AsH$_3$ on O-terminated TiN(111), with a full O layer occupying the next N layer's sites, molecular adsorption, coverage 1.08 nm⁻²; r2SCAN+rVV10 (remark: an idealized termination); shortest nonbonded distance from adsorbate As to surface O: 3.12 Å; largest change in As-H bond length on adsorption: 0.002 Å